Simulation summary

Calculations on Mo on Al's site near the interface of amorphous Al2O3 on amorphous InGaZnO4 (0.6 Å into the amorphous Al2O3 from interface 2, at a site bonded to 4 O, Fermi level at the VBM of amorphous InGaZnO4, against bcc Mo and fcc Al) with HISS (remark: one site in one model; includes a wider rearrangement of the stack; not converged with the cell's size; a hybrid's energy for a metal is a doubtful reference; not checked against measurements) yield a formation energy, charge state +2 of -1.97 eV.
Calculations on the reaction Ti(N(CH3)2)3Cp(g) + NH3(g) → TiN(s) + CpH(g) + HN(CH3)2(g) + 2 CH3NCH2(g) + 3/2 H2(g) with rev-vdW-DF2 (remark: this method missed its lab check, putting depositions too far uphill) yield a reaction energy without zero-point or thermal corrections of 1.77 eV, a reaction Gibbs energy at 200 °C with all gaseous species at partial pressures of 1 bar of -1.17 eV, a reaction Gibbs energy at 300 °C with all gaseous species at partial pressures of 1 bar of -1.67 eV and a reaction Gibbs energy at 400 °C with all gaseous species at partial pressures of 1 bar of -2.17 eV.
With RPBE on rescaled r²SCAN geometries, we obtain for N bound to the Ti vacancy in RuTi (space group Pm-3m) (N neighbors: 1 Ru + 4 Ti, one Ru relocated (Ru site → Ti site), incl. vacancy formation energy, μ(N) from N2(g), μ(Ti) from elemental Ti) (remark: not checked against measurements) a heat of solution without zero-point correction of 3.19 eV and an energy of solution corrected for zero-point vibrations using r2SCAN frequencies of 3.22 eV.
With PBE0-D4//rev-vdW-DF2, we obtain for the sublimation Li2(hmds)2(C4H10O)2(s) → Li2(hmds)2(C4H10O)2(g) (C4H10O has SMILES CCOCC) (P-4n2 molecular crystal with 2 formula units in the primitive unit cell) (remark: the same calculation in rev-vdW-DF2 missed its lab check on differences between like compounds) an enthalpy change on sublimation at 298 K of 122.8 kJ/mol.
Calculations on atomic Cl adsorbed on Al-terminated Ni2Al3(10-11) with RPBE//rev-vdW-DF2 (remark: the same calculation in rev-vdW-DF2 missed its lab check) yield a binding energy to the surface (negative if bound) of -3.99 eV and a formation energy ΔE_f with respect to gaseous HCl and H2 of -1.79 eV.
Calculations on HBr* decomposition into Br* and H* on the Al-terminated (110) surface of D0₂₃-structured ZrAl3 with harmonic transition-state theory on r²SCAN+rVV10//rev-vdW-DF2 (remark: the same calculation in rev-vdW-DF2 missed its lab check on barriers) yield a 200 °C forward rate constant, log10(k/s⁻¹) of 12.3, a 300 °C forward rate constant, log10(k/s⁻¹) of 12.3, a 400 °C forward rate constant, log10(k/s⁻¹) of 12.4, a common logarithm of the rate constant of the back reaction in s⁻¹ per site, at 300 °C and unit coverages of -4.8 and a log10 of the reaction probability per gas-surface collision at 300 °C of -0.1.
Calculations on the reaction Co(tmeda)Cl2* → Co(CH3N(CH3)CH2CHN(CH3)CH3)Cl2* + H* on Si-terminated CoSi2(111) (tmeda: tetramethylethylenediamine) with harmonic transition-state theory on rev-vdW-DF2 (remark: this method missed its lab check on barriers; the barrier may be far too high, as the path may not begin at the reactant's lowest pose; only an estimate, as no saddle converged) yield a 200 °C forward rate constant, log10(k/s⁻¹) of 5.8, a 300 °C forward rate constant, log10(k/s⁻¹) of 7.0, a 400 °C forward rate constant, log10(k/s⁻¹) of 7.9 and a log10 of the reaction probability per gas-surface collision at 300 °C of 0.0.
With HSE06, we obtain for the F-Sc pair (F_O–Sc_Mg) in MgO (charge +1, spin 1/2, about C2v symmetry, nucleus: O with 6 Mg at 2.09 to 2.10 Å, 4.7 Å from the atom with the most spin, mean of 2 alike) an oxygen-17 hyperfine interaction tensor eigenvalue closest to zero of -1.04 MHz, a ¹⁷O HFC principal value A_ii (second largest in magnitude) of -1.07 MHz, a ¹⁷O A-tensor eigenvalue of largest magnitude of -1.62 MHz and a core-polarisation term of the isotropic ¹⁷O HFCC of 0.05 MHz.
With r²SCAN+rVV10, we obtain for the etch step (*Ge)(*Si)SiF2 + HF(g) + H2O(g) → (*Ge)SiF3 + *SiH + H2O(g) (HF breaking the Si-Si back bond, with H2O as the proton's relay; once the site has reacted with 1 HF) on Si0.5Ge0.5(100)-(2×1), with one H on each dimer atom (at the Si that starts bonded to F at 1.60, F at 1.61, Si at 2.35 and Ge at 2.39 Å, whose 2.35 Å bond breaks, 1.22 nm² cell) (remark: one random arrangement of the alloy) an interatomic distance between the newly bonded Si and F atoms in the product of 1.59 Å and an interatomic distance between the newly bonded Si and H atoms in the product of 1.49 Å.
Calculations on aqueous cleavage of the Hf-O bond in Hf(OH)3-OY(OH)2(H2O) (cluster model of doped or mixed HfO2) by HF2⁻ (with 3 extra explicit water molecules and 1 M etchant, route where the new group first attaches to the metal) with ωB97M-V/C-PCM//B3LYP-D4 (remark: this method missed its lab check; the metal has fewer neighbors than in many solids, so may react far more easily than its film; the metal may hold too few waters; ωB97M-V's barriers on metals are below measured ones; forms with a further bridge, which can be much lower, were left out) yield a per-bond log10 TST rate (rate in s⁻¹) for 1 M etchant at T = 25 °C of 0.4.
With optB86b-vdW on r²SCAN geometries, we obtain for dissolved Na in Nb (space group Im-3m) (remark: the same calculation in r2SCAN missed its lab check on differences between solutes) an equilibrium vacancy-mechanism diffusion activation energy Q, measured from its lowest-energy site of 2.97 eV.
With HSE06, we obtain for the N-Sr pair (N_O–Sr_Zr) in baddeleyite (ZrO2) (charge +2, spin 1/2, on the O site with 3 Zr at a mean 2.09 Å, about C1 symmetry, nucleus: Sr with 7 O at 2.28 to 3.05 Å, part of the defect, 3.39 Å from the atom with the most spin) (remark: the isotropic part lacks core polarization) a ⁸⁷Sr principal hyperfine coupling constant of smallest magnitude of -0.18 MHz, a principal HFCC A(⁸⁷Sr), intermediate in magnitude of -0.19 MHz and a ⁸⁷Sr principal hyperfine coupling constant of largest magnitude of -0.65 MHz.